DFT results

| crystal | space group | case | method | remark | result |
|---|---|---|---|---|---|
| CuAl2-type FeGe₂ | - | - | GGA-PBEsol | - | total magnetic moment per atom 0.35 μ_B/atom |
| BAsO4 | F-43m | on the lattice of BNbO4 | r²SCAN | - | calculated bandgap 2.24 eV |
| HgCd4Se4Te | Imm2 | - | PET-OMAD-S (machine-learned potential) | - | softest optical mode frequency at q = 0 (negative if unstable) 24.05 1/cm |
| CaPbF₄ | P4/mmm | - | PET-OMAD-S (machine-learned potential) | - | V/N 15.1 Å3/atom |
| MgScSe₂ | R3̄m | - | r²SCAN | - | lattice parameter a 3.809 Å; cell length c 19.56 Å; density ρ 4.606 g cm⁻³; mean nearest-neighbor separation 2.726 Å |
| Rb₂KI₃ | P3̄m1 | - | PET-MAD-S 1.6 (machine-learned potential) | without LO-TO splitting | maximum zone-center phonon frequency (no LO-TO splitting) 118 1/cm |
| AgCo₄Sn | F4̄3m | - | r²SCAN | doubtful | softest optical mode frequency at q = 0 (negative if unstable) -208.3 1/cm |
| Rh₂Sn₃Pb | Fmm2 | - | PET-OMat-S (machine-learned potential) | - | bulk modulus B 99 GPa |
| La₃In₂Ga | P3̄m1 | - | DFT-LDA | doubtful: it includes the strain energy of another functional's geometry | formation energy -0.52 eV/atom |
| MgAl₄As₄Se | R3m | - | HSE | - | calculated minimum vertical band gap 2.492 eV |
| CaSn₂Br₆ | R3̄m | - | rVV10 | - | formation energy -1.48 eV/atom |
| Sr2CN2F2 | P-3m1 | - | r²SCAN | without LO-TO splitting | maximum zone-center phonon frequency (no LO-TO splitting) 2120 1/cm |
| Ag₃Tl₂BiO₆ | C2/m | -0.8% (100) biaxial strain | PET-OMAD-S (machine-learned potential) | without LO-TO splitting | maximum zone-center phonon frequency (no LO-TO splitting) 537 1/cm |
| InGa₃As₂Sb₂ | R3m | +1.5% (112̄0) biaxial strain | PET-OMat-S (machine-learned potential) | without LO-TO splitting | maximum zone-center phonon frequency (no LO-TO splitting) 233 1/cm |
| In2Ga4TeS3Se2 | Cm | - | rev-vdW-DF2 | doubtful: it includes the strain energy of another functional's geometry | mixing energy relative to InGa₂Te₂Se and InGa₂S₂Se in the Cm structure 5.066 meV/atom |
| Ti2VGe2Si4 | C222 | - | revTPSS | - | formation energy -0.62 eV/atom |